{"formula": "monoclinic Mg₃Zn₁₂GeF₃₂", "sg": "C2", "xc": "r²SCAN", "clamped-ion permittivity ε∞ computed with the r2SCAN functional": 2.45}